DFT results

Calculations on AsH3 on free-standing monolayer MoS2 with 1/16 of the top-layer S atoms removed (coverage 0.72 per nm², intact) with r²SCAN+rVV10 yield a min. nonbonded d(As···S), As in adsorbate, S in surface of 3.95 Å and a largest As-H bond length change, adsorbed minus free molecule of 0.002 Å.